1. Mg3Al2Se6 (R-3m, #166): diffusion Monte Carlo on cohesion (with LDA's fixed nodes, against r2SCAN) cohesive energy correction ΔE_coh from diffusion quantum Monte Carlo 0.01 eV atom⁻¹
2. Mg4VO5 (R-3m): r2SCAN+U maximum atomic magnetic moment μ_max 2.17 Bohr magnetons, magnetization 0.00 T, FM stabilisation energy against the most favourable competing order -284 meV per magnetic atom
3. Ta5Ru6Cu (Immm): DFT (r2SCAN) bulk elastic modulus 266 GPa
4. MnRh4(121) surface (I4/m, #87): DFT (r2SCAN) electron work function 4.9 eV